According to TASK, nitrogen vacancy near the interface of silicon (111) with Si3N4 (2.2 Å deep in the a-Si3N4 layer measured from interface 2, bonded to 3 Si) (remark: one site in one model; one charge is only metastable; the same calculation in HSE06 missed its lab check) has a thermodynamic transition level ε(0/-1) relative to the Si valence band maximum of -0.63 eV. At the HSE06 on r2SCAN geometries level, a Zn atom (bonded to 4 O; 2.74 Å from the defect) at an O vacancy (charge +2; the missing O was bonded to 1 In, 1 Ga and 1 Zn; nearest metals Ga at 2.2 Å, In at 2.3 Å, Zn at 2.3 Å, Zn at 2.7 Å and Zn at 3.2 Å) in amorphous phase of InGaZnO4 (3 K/ps quench) (remark: such values missed their lab check; a learned potential made the glass) shows a ⁶⁷Zn quadrupole coupling C_Q (eQV_zz/h) of 25.7 MHz. According to optB88-vdW//rev-vdW-DF2, [Al(N(CH3)2)3Cl] adsorbed on the CoAl(110) slab with both Al and Co in its terminating layer (remark: the same calculation in rev-vdW-DF2 missed its lab check) has an E_f [Al(s)/CH4(g)/NH3(g)/HCl(g)/H2(g) references] of 0.97 eV. According to scalar-relativistic r2SCAN, the Pd–Ag pair (neutral atoms, isolated) (lowest-energy state found, classical scattering from the repulsive branch, Pd incident on Ag at rest, as a function of laboratory energy) (remark: not checked against measurements) has a Sn(E = 199 eV) of 505 eV Å², a Sn(E = 596 eV) of 975 eV Å², a Sn(E = 1987 eV) of 1840 eV Å² and a Sn(E = 5960 eV) of 3060 eV Å². According to r²SCAN, a periodically ordered alloy containing 1 Mg_Ga per 8 Ga lattice sites in GaAs (gallium arsenide) in No. 216 (Ga7MgAs8 (F-43m), uncharged cell, pure shear stress on (111) along [11-2], other stresses zero) has an elastic strain energy per atom at a shear strain of 1.4% of 0.4 meV atom⁻¹, an elastic strain energy per atom at a shear strain of 3.5% of 2.2 meV atom⁻¹, an elastic strain energy per atom at a shear strain of 7% of 8.6 meV atom⁻¹, an elastic strain energy per atom at a shear strain of 10.5% of 19.3 meV atom⁻¹, an elastic strain energy per atom at a shear strain of 14% of 33.8 meV atom⁻¹ and an elastic strain energy per atom at a shear strain of 17.5% of 51.8 meV atom⁻¹. According to r2SCAN+rVV10 on rescaled rev-vdW-DF2 geometries, a subsurface H interstitial in NiAl(110) (Al/Ni termination) (H coverage 10.0 atoms/nm² (7 per cell), most weakly bound atom at its most stable subsurface site within 2.15 Å of the surface, the rest staying adsorbed) (remark: the same calculation in rev-vdW-DF2 missed its lab check on pure metals) has an E − E(H on surface) of 0.64 eV. According to r²SCAN, Bi on Si's site next to interstitial N in diamond cubic Si in Fd-3m (charge 0, Cs symmetry, local vibrational mode: the highest of 3) has a vibrational frequency in the harmonic approximation of 1022 cm-1, a harmonic vibrational frequency (64-site supercell, single k-point) of 1030 cm-1 and a harmonic vibrational frequency with the defect's ¹⁴N replaced by ¹⁵N of 995 cm-1. At the r2SCAN-D4//ωB97X-D3(BJ) level, the gas-phase dissociation ReS3 → ReS2 + S (remark: not checked against measurements) shows a BDE(0 K) of 5.15 eV. According to rev-vdW-DF2, CHCHCHCHC* → CHCHCHC* + CH* on Ir(111) (remark: not checked against measurements) has an energy of reaction with all species adsorbed separately of -0.05 eV. According to ωB97M-V//ωB97X-D3(BJ), the O⁻ + OsOCl dissociation channel of isolated OsO2Cl⁻ (remark: not checked against measurements; includes a large, rough spin-orbit shift) has a dissociation energy at 0 K of 7.15 eV. According to DD-PBE0 on HSE06 geometries, Fe on the Si site (Fe(Si)) in 4H-silicon carbide (4H polytype, charge +1, spin 3/2, on the hexagonal site of Si, about C3v symmetry, nucleus: Si with 4 C at 1.87 to 1.91 Å, 3.09 Å from the atom with the most spin, mean of 6 alike) (remark: the ground state is unsure) has a Voronoi spin population of the atom of 0.011 electrons. At the RPBE//rev-vdW-DF2 level, the surface reaction Si3H8(ads) → SiH3SiH2SiH2(ads) + H(ads) on C49-TiSi2(021) with Si termination (lattice parameters a < c < b) (remark: not checked against measurements; an adsorbate has partly split) shows an energy of reaction with all species adsorbed separately of -0.72 eV. At the rev-vdW-DF2//PBE0-D3(BJ) level, the gas-phase reaction MoO2(acac)2 → MoO2(CH3C(O)CHC(CH2)O) + Hacac (Hacac: acetylacetone (enol), acac: acetylacetonate) (remark: the same calculation in ωB97M-V missed its lab check on main-group barriers; the saddle lies below the separated products) shows an enthalpy barrier at 298 K for one step of 150.1 kJ mol⁻¹. At the CCSD(T)//ωB97X-D3(BJ) level, the Pd–Cl bond in gas-phase PdCl (remark: not checked against measurements) shows a BDE(0 K) of 2.86 eV. At the r2SCAN+rVV10 level, HBr adsorbed on aminated monoclinic HfO2(001), with 3.8 bridging NH2 and 3.8 bridging OH per nm² (molecular adsorbate, areal density 0.95 nm⁻²) (remark: the surface is metastable, as it has a lower form; at best metastable, as a reacted form is lower in r2SCAN+rVV10) shows a shortest interfacial Br-Hf bond, adsorbate Br to substrate Hf of 3.42 Å, a minimum H-bond length, surface N-H···Br (H···acceptor distance) of 2.71 Å and a largest change in Br-H bond length on adsorption of 0.007 Å. According to ωB97M-V//ωB97X-D3(BJ), the dissociation of gas-phase GaOBr⁺ into GaBr⁺ and O (remark: not checked against measurements) has a dissociation energy at 0 K of 2.73 eV. According to CCSD(T)//ωB97X-D3(BJ), the gas-phase ligand exchange Al(CH3CH(CH3)O)(CH3)2 + SiH3N(CH3)2 → Al(N(CH3)2)(CH3)2 + SiH3OCH(CH3)2 (remark: not checked against measurements) has a ΔrH(298 K) of 4.2 kJ mol⁻¹. According to r2SCAN+rVV10, wurtzite GaN with 4.17% B on the cation sublattice ((0001) film, +2% biaxial strain, one Ga46B2N48 SQS) (remark: not checked against measurements) has a static dielectric constant perpendicular to c at fixed strain of 10.39 and a static dielectric constant along c at fixed strain of 10.85. At the HSE06 level, Ni on Si's site in Si2ON2 in Cmc21 shows a d_min(Ni–O), q = -2 of 1.87 Å and a Ni dopant offset from the lattice site at q = -2 of 0.20 Å. According to LDA, wurtzite AlN with 8.33% B on the cation sublattice ((0001) monodomain film, in-plane biaxial strain 0%, a single quasi-random Al44B4N48 configuration) (remark: not checked against measurements) has a second-order elastic constant C11 of 414 GPa, a second-order elastic constant C12 of 148 GPa, a second-order elastic constant C13 of 118 GPa, a second-order elastic constant C33 of 385 GPa and a second-order elastic constant C44 of 122 GPa. At the rev-vdW-DF2 level, the band of the C-H stretch of CH3 bonded to N (the higher in wavenumber of 2 such; 2 modes per cell) at the reacting site before the step NMe2* + H* → HNMe2 (earlier: HNMe2 dissociates at a bond to H) on bare ruthenium (0001) substrate (cell area 1.0 nm²) shows a mean bond length ⟨r⟩ of the stretching bonds of 1.108 Å. According to r2SCAN-D4/SMD//B3LYP-D4, HF + SnH3(SiH3) → SiH3F + SnH4 (in water) (1 M undissociated species in pure water, implicit solvent only) (remark: checked against only a few measurements; the continuum hydrates HF too weakly) has a change in Gibbs energy on reaction at 25 °C of -87.2 kJ mol⁻¹. At the r2SCAN ΔSCF on r2SCAN+rVV10 geometries level, a Ge atom (bonded to 2 Cl, and to O of the surface) of intact adsorbed GeCl2 on (101) surface of α-cristobalite SiO2 with a single-silanol density of 4.9 nm⁻² (θ = 0.61 nm⁻²) (remark: its lab check passed, but had no case like this; a 3p hole stands in for the 3d one) shows a Ge 3d5/2 binding energy (referenced to the vacuum level of the adsorbate-free surface, calibrated to one measured line) of 37.32 eV. According to r2SCAN+rVV10, a shorted metal-ferroelectric-metal structure of Pca2_1 Hf0.5Zr0.5O2(001) with Ir(110) as top and bottom electrodes (8 cation planes thick, ordered alloy, fcc Ir strained to fit the film, abrupt single-domain model, polarization counted from cubic fluorite, polarized from bottom to top, with one O moved from the film's outermost layer into the electrode at the bottom interface, one per 79 Å², neutral cell) (remark: not checked against measurements) has a distance from the removed atom's site to the nearest zirconium after ionic relaxation of 2.27 Å, a distance from the removed atom's site to the nearest oxygen after ionic relaxation of 2.54 Å, a distance from the removed atom's site to the nearest iridium after ionic relaxation of 1.70 Å, a distance from the removed atom's site to the nearest hafnium after ionic relaxation of 2.34 Å and a distance from the moved O to the nearest Ir (after relaxation) of 1.99 Å.